First-principles data

compound & symmetry & system & theory & remark & highest-frequency Γ mode without LO–TO splitting [1/cm] & lab value \\
\hline
GeSi5C6 & P3m1 & -3% biaxial strain in the (0001) plane & PBE & without LO-TO splitting & 939 & - \\
orthorhombic ordered WSn$_{0.2}$Si$_{1.8}$ & Fmm2 & - & PET-OMat-S (machine-learned potential) & without LO-TO splitting & 407 & - \\
rutile TiO2 & P42/mnm & - & TPSS & without LO-TO splitting & 794 & highest zone-centre phonon 24.78 THz (rutile, B2g mode, Raman scattering) \\
Y2InGaN4 & R3m & - & PBEsol & without LO-TO splitting & 588 & - \\